Compound, Method, Remark, Result
I4/mmm Ba2ZrO4(001) on Fd-3m C(100), r²SCAN+rVV10, -, shortest distance across 3.01 Å
Pm-3m SrTiO3(100) on F-43m TaRuSb(100), r²SCAN+rVV10, -, work of separation 1.67 J/m²; shortest distance across 1.91 Å; interface dipole -0.17 eV
P-31m Ta2N(11-2-1)/P-3m1 La2O2Se(0001) stack, r²SCAN+rVV10, this method failed a lab check: work of separation, work of separation 1.66 J/m²
Pm-3n V3Sb(111)/P-3m1 Co2AlSi2(0001) stack, r²SCAN+rVV10, -, work of separation 4.41 J/m²; shortest distance across 2.41 Å; contact potential -1.17 eV